MgBeSn2As4 in I-4, Sc_Sn by a hydrogen-like model (on r2SCAN+rVV10's band mass) (remark: a hydrogen-like estimate) -> acceptor transition level relative to the valence band maximum 0.04 eV, ionization energy of the deepest defect level, measured from the nearer band edge 0.04 eV
Pd5Ge2 in C2/c by r2SCAN -> shear modulus 24 GPa, Young's modulus E 69 GPa
RuSbS in P21/c by a search for surface states (r2SCAN) (remark: may differ on a face or cut of like energy) -> calculated extent of unoccupied surface states into the band gap 0.28 eV, calculated extension of filled surface states into the gap from the valence band edge 0.43 eV, calculated part of the energy gap E_g taken up by surface states 0.72 eV
Sc3Ni2Al4(21-31) surface in P-6, no spin by r2SCAN -> γ_surf 1.76 J m⁻²
La2RhGe3(30-31) surface in P6/mmm by r2SCAN -> γ_surf 1.14 J m⁻²
Ca3Cu2Zn3 in Cmcm by r2SCAN -> bulk modulus B_0 49 GPa
Sc2TiO5 in Cmc21, In on Ti's site by the study of a defect in HSE06 (with r2SCAN's lattice and size correction) -> E_C − E_D (HSE06) 4.24 eV, E_A − E_VBM of the defect (HSE06) 1.09 eV, deepest defect level from the nearest band edge (HSE06) 1.09 eV
Mn13Fe3(211) surface in Amm2 by r2SCAN -> γ_surf 1.94 J m⁻²
Co19Si8B4 in C2, (021) surface by r2SCAN -> γ_surf 2.38 J m⁻²
Sr2Mg2P3 in C2/m by r2SCAN -> atomic volume 24.0 Å³/atom
rubidium cadmium bromide in C2/c by HSE06 -> calculated bandgap energy 2.33 eV
RbTmBr4(130) surface in C2/c by r2SCAN+rVV10 (remark: perhaps lowered by a distortion) -> γ_surf 0.13 J m⁻²